Task: estimate the DFT (r2SCAN) result for PtAg$_{2}$Zn$_{5}$ in I4/mmm.
Answer: reflectance (450 nm) 56 %, reflectance (550 nm) 66 %, reflectance (633 nm) 71 % and reflectance (650 nm) 73 %

Task: estimate the DFT (r2SCAN) result for NiCu$_{6}$Ga in I4/mmm.
Answer: reflectance (450 nm) 59 %, reflectance (550 nm) 66 %, reflectance (633 nm) 69 % and reflectance (650 nm) 70 %

Q: What does DFT (r2SCAN) give for Ca$_{2}$Ni$_{6}$SiB in R$\bar{3}$m?
A: The reflectance (450 nm) is 50 %, the reflectance (550 nm) is 57 %, the reflectance (633 nm) is 59 % and the reflectance (650 nm) is 59 %.

Task: estimate the DFT (r2SCAN) result for antiperovskite Mn$_{3}$PtN.
Answer: reflectance (450 nm) 49 %, reflectance (550 nm) 53 %, reflectance (633 nm) 53 % and reflectance (650 nm) 52 %

Task: estimate the DFT (r2SCAN) result for TmAuAl in Pnma.
Answer: reflectance (450 nm) 46 %, reflectance (550 nm) 54 %, reflectance (633 nm) 55 % and reflectance (650 nm) 55 %

Q: What does DFT (r2SCAN) give for SnNbS$_{2}$ in P6$_{3}$/mmc?
A: The reflectance (450 nm) is 43 %, the reflectance (550 nm) is 37 %, the reflectance (633 nm) is 43 % and the reflectance (650 nm) is 46 %.

Q: What does DFT (r2SCAN) give for Ba5Al5P in P-6m2?
A: The reflectance (450 nm) is 47 %, the reflectance (550 nm) is 47 %, the reflectance (633 nm) is 50 % and the reflectance (650 nm) is 50 %.

Q: What does DFT (r2SCAN) give for Nb$_{5}$ZnSb$_{2}$ in I4/mcm?
A: The reflectance (450 nm) is 52 %, the reflectance (550 nm) is 54 %, the reflectance (633 nm) is 58 % and the reflectance (650 nm) is 59 %.

Task: estimate the DFT (r2SCAN) result for Fe$_{5}$Pd in Cmmm.
Answer: reflectance (450 nm) 51 %, reflectance (550 nm) 54 %, reflectance (633 nm) 57 % and reflectance (650 nm) 59 %

Task: estimate the DFT (r2SCAN) result for Mg8PtIn5 in I-4m2.
Answer: reflectance (450 nm) 78 %, reflectance (550 nm) 78 %, reflectance (633 nm) 77 % and reflectance (650 nm) 77 %

Q: What does DFT (r2SCAN) give for Ni5Ir in Cmmm?
A: The reflectance (450 nm) is 68 %, the reflectance (550 nm) is 67 %, the reflectance (633 nm) is 69 % and the reflectance (650 nm) is 70 %.

Q: What does DFT (r2SCAN) give for AlZr$_{4}$N$_{3}$ in P6$_{3}$/mmc?
A: The reflectance (450 nm) is 58 %, the reflectance (550 nm) is 69 %, the reflectance (633 nm) is 63 % and the reflectance (650 nm) is 62 %.

Q: What does DFT (r2SCAN) give for Ni$_{2}$NbSn in P6$_{3}$/mmc?
A: The reflectance (450 nm) is 55 %, the reflectance (550 nm) is 55 %, the reflectance (633 nm) is 56 % and the reflectance (650 nm) is 56 %.

Q: What does DFT (r2SCAN) give for Y$_{2}$HfCo in Pnma?
A: The reflectance (450 nm) is 52 %, the reflectance (550 nm) is 52 %, the reflectance (633 nm) is 54 % and the reflectance (650 nm) is 54 %.

Q: What does DFT (r2SCAN) give for Zr$_{3}$Pd$_{2}$Al in P4/mmm?
A: The reflectance (450 nm) is 48 %, the reflectance (550 nm) is 52 %, the reflectance (633 nm) is 55 % and the reflectance (650 nm) is 57 %.

Task: estimate the DFT (r2SCAN) result for SnP$_{2}$ in Cmmm.
Answer: reflectance (450 nm) 43 %, reflectance (550 nm) 50 %, reflectance (633 nm) 49 % and reflectance (650 nm) 49 %

Q: What does DFT (r2SCAN) give for Ca$_{2}$YCu$_{2}$Al$_{7}$ in R$\bar{3}$m?
A: The reflectance (450 nm) is 61 %, the reflectance (550 nm) is 58 %, the reflectance (633 nm) is 58 % and the reflectance (650 nm) is 58 %.

Task: estimate the DFT (r2SCAN) result for FePd$_{2}$Pt$_{2}$ in I4/mmm.
Answer: reflectance (450 nm) 65 %, reflectance (550 nm) 71 %, reflectance (633 nm) 73 % and reflectance (650 nm) 74 %

Q: What does DFT (r2SCAN) give for Sr$_{2}$PdCu$_{2}$ in C2/m?
A: The reflectance (450 nm) is 45 %, the reflectance (550 nm) is 48 %, the reflectance (633 nm) is 50 % and the reflectance (650 nm) is 50 %.

Task: estimate the DFT (r2SCAN) result for Y$_{6}$SbP$_{3}$Se$_{2}$ in C2/m.
Answer: reflectance (450 nm) 30 %, reflectance (550 nm) 27 %, reflectance (633 nm) 25 % and reflectance (650 nm) 25 %

Task: estimate the DFT (r2SCAN) result for BaCa2Zn2 in Cmmm.
Answer: reflectance (450 nm) 56 %, reflectance (550 nm) 64 %, reflectance (633 nm) 63 % and reflectance (650 nm) 63 %

Q: What does DFT (r2SCAN) give for TiRhSn in P63/mmc?
A: The reflectance (450 nm) is 47 %, the reflectance (550 nm) is 49 %, the reflectance (633 nm) is 53 % and the reflectance (650 nm) is 54 %.

Task: estimate the DFT (r2SCAN) result for Y$_{6}$Ni$_{2}$Cu in Immm.
Answer: reflectance (450 nm) 52 %, reflectance (550 nm) 56 %, reflectance (633 nm) 57 % and reflectance (650 nm) 57 %

Q: What does DFT (r2SCAN) give for Fe$_{5}$Co$_{3}$ in Cmmm?
A: The reflectance (450 nm) is 53 %, the reflectance (550 nm) is 52 %, the reflectance (633 nm) is 54 % and the reflectance (650 nm) is 54 %.

Task: estimate the DFT (r2SCAN) result for YCuGe$_{3}$ in P2/m.
Answer: reflectance (450 nm) 57 %, reflectance (550 nm) 57 %, reflectance (633 nm) 60 % and reflectance (650 nm) 60 %

Q: What does DFT (r2SCAN) give for TaPd$_{9}$Sb$_{2}$ in P4/mmm?
A: The reflectance (450 nm) is 54 %, the reflectance (550 nm) is 60 %, the reflectance (633 nm) is 62 % and the reflectance (650 nm) is 62 %.

Task: estimate the DFT (r2SCAN) result for Ba$_{2}$Sn$_{3}$Sb in Fmmm.
Answer: reflectance (450 nm) 44 %, reflectance (550 nm) 47 %, reflectance (633 nm) 41 % and reflectance (650 nm) 42 %

Q: What does DFT (r2SCAN) give for PuPd$_{5}$ in Cmmm?
A: The reflectance (450 nm) is 51 %, the reflectance (550 nm) is 51 %, the reflectance (633 nm) is 54 % and the reflectance (650 nm) is 55 %.

Task: estimate the DFT (r2SCAN) result for SrZn$_{2}$AlSn in I4mm.
Answer: reflectance (450 nm) 54 %, reflectance (550 nm) 57 %, reflectance (633 nm) 52 % and reflectance (650 nm) 50 %

Task: estimate the DFT (r2SCAN) result for SrCu$_{4}$Sb$_{2}$ in P4$_{2}$/mnm.
Answer: reflectance (450 nm) 47 %, reflectance (550 nm) 50 %, reflectance (633 nm) 54 % and reflectance (650 nm) 54 %

Task: estimate the DFT (r2SCAN) result for RaAgF$_{6}$ in R$\bar{3}$m.
Answer: reflectance (450 nm) 19 %, reflectance (550 nm) 16 %, reflectance (633 nm) 13 % and reflectance (650 nm) 12 %

Task: estimate the DFT (r2SCAN) result for Sc$_{3}$Au$_{4}$Si$_{4}$ in Immm.
Answer: reflectance (450 nm) 49 %, reflectance (550 nm) 51 %, reflectance (633 nm) 52 % and reflectance (650 nm) 53 %